Simulation summary

Within HSE06+D3(BJ), trigonal Hf3SSe2Te3 (space group P3m1) is found to have an E_f of -1.3 eV/atom.
Within HSE06, tetragonal intermetallic HfIn2Sn (space group I-4m2) is found to have an E_f of -0.1 eV/atom.
tetragonal intermetallic Zr8CuRuRh2 (space group I4/mmm) was studied in r2SCAN+SOC, where its E_f equals -0.4 eV/atom.
hexagonal zirconium osmium germanide (ZrOsGe) (space group P-62m) was studied in optB86b-vdW (remark: doubtful: it includes the strain energy of another functional's geometry), where its E_f equals -0.6 eV/atom.
tetragonal intermetallic MgHfPd2 (space group P4/mmm) was studied in MACE-MPA-0 (machine-learned potential), where its E_f equals -0.7 eV/atom.
Within rSCAN, tetragonal beryllium cadmium tin arsenide (BeCdSn2As4) (space group I-4) (remark: doubtful: it includes the strain energy of another functional's geometry) is found to have an E_f of -0.2 eV/atom.
Within PET-OMat-S (machine-learned potential), tetragonal intermetallic LiBaAlBi2 (space group I-4m2) is found to have an E_f of -0.5 eV/atom.
Within PBEsol, monoclinic tin silicide (SnSi5) (space group C2/m) is found to have an E_f of 0.1 eV/atom.
Within AM05, B2PSb (space group R3m) is found to have an E_f of 0.1 eV/atom.
Within HSE06, Hf3PtAl3Si2 (space group P-62m) (remark: doubtful: it includes the strain energy of another functional's geometry) is found to have an E_f of -0.8 eV/atom.
Within HSE06, Zn2CdTeO6 (space group R3) (remark: doubtful: it includes the strain energy of another functional's geometry) is found to have an E_f of -1.3 eV/atom.
Within HSE06, BaZrN2 (space group P4/nmm) (remark: doubtful: it includes the strain energy of another functional's geometry) is found to have an E_f of -1.4 eV/atom.